Calculated properties

[r2SCAN+rVV10] bare TiN(100), full inhibitor layer of benzoic acid (bound by PhCOOH → C7H5O2* + ½ H2), 1.78 nm² cell, 5.6 molecules per nm² (remark: this method missed its lab check on layers' densities and losses; its electronic state is in doubt): mean reaction energy per molecule = -2.64 eV
[optB88-vdW//r2SCAN+rVV10] Ru (0001), bare, full inhibitor layer of imidazole (bound by imidazole → C3H3N2* + ½ H2), grafting density 4.4 molecules/nm², 1.57 nm² simulation cell (remark: r2SCAN+rVV10 missed its lab check on layers' densities and losses; this form may be reached only by further steps): mean reaction energy per molecule = -0.98 eV